Within HSE06, La5Sn3N (C2/m, no. 12) is found to have a computed band gap with SOC of 0.00 eV.

Yb4As3 (I-43d, no. 220) was studied in r2SCAN, where its computed band gap with SOC equals 0.00 eV.